Calculated properties

Compound & Space group & experimental value & Functional & Theoretical electronic band gap [eV] \\
\hline
Na2CaSbH & P4/mmm & - & HSE & 1.08 \\
orthorhombic GaSeCl & Pnnm, #58 & - & HSE & 3.72 \\
K2CeMnO4 & P2/m & - & HSE & 2.93 \\
monoclinic BeAgRbBr4 & P2_1/m, #11 & - & HSE & 4.36 \\
Ca3Ru & Cmcm & - & r²SCAN+rVV10 & 0.00 \\
CoGa3 & Cmcm & CoGa3 (tetragonal, P42/mnm): band gap = 0 eV (a metal, no gap) & r²SCAN & 0.00 \\
trigonal Ti2HfSr3O9 & P-3m1, #164 & - & GW (G0W0 from r²SCAN) & 4.22 \\
KGaP4O12 & C2/m & - & HSE & 6.80 \\